First-principles data

Crystal & Symmetry & Case & Theory & Result \\
\hline
NaLiFe$_2$F$_6$ & #38 & uniaxial [001] strain of +1% & DFT-PBEsol & lattice parameter along the a axis 7.408 Å; b lattice parameter 2.812 Å; lattice parameter c 10.28 Å; theoretical density 3.964 g/cm^3; mean NN distance 2.072 Å; shortest Fe–neighbor distance in the first coordination shell 2.044 Å \\
BiSb$_3$Se$_2$Te$_4$ & #160 & - & PBE+D3(BJ) & lattice parameter along the a axis 4.223 Å; lattice parameter c 58.36 Å; theoretical density 6.867 g/cm^3; mean NN distance 2.974 Å \\
LiCo$_2$Al$_3$O$_8$ & #160 & - & PBE+U & lattice parameter along the a axis 5.740 Å; lattice parameter c 14.04 Å \\
PtCu$_4$ & #166 & - & DFT-r2SCAN & lattice parameter along the a axis 2.636 Å; lattice parameter c 31.25 Å; theoretical density 11.91 g/cm^3; mean NN distance 2.535 Å; shortest Cu–neighbor distance in the first coordination shell 2.509 Å; maximum first-shell Cu–neighbour separation r$_{max}$ 2.678 Å \\
Ni4SnGeO8 & F-43m & - & PBE+U & lattice parameter along the a axis 8.479 Å \\
CuSnO$_2$ & #99 & under biaxial strain of -0.5% in the (001) plane & rev-vdW-DF2 & lattice parameter along the a axis 3.808 Å; lattice parameter c 4.406 Å; theoretical density 5.567 g/cm^3; mean NN distance 2.019 Å; shortest Cu–neighbor distance in the first coordination shell 1.940 Å; maximum first-shell Cu–neighbour separation r$_{max}$ 1.940 Å \\
SrAl$_2$ZrO$_6$ & #155 & - & DFT-PBE & lattice parameter along the a axis 5.300 Å; lattice parameter c 12.90 Å; theoretical density 5.219 g/cm^3; mean NN distance 1.972 Å; shortest Zr–neighbor distance in the first coordination shell 2.072 Å; maximum first-shell Zr–neighbour separation r$_{max}$ 2.072 Å \\
AlB5P6 & Amm2 & - & rev-vdW-DF2 & lattice parameter along the a axis 7.032 Å; b lattice parameter 3.296 Å; lattice parameter c 17.56 Å; theoretical density 2.178 g/cm^3; mean NN distance 1.890 Å \\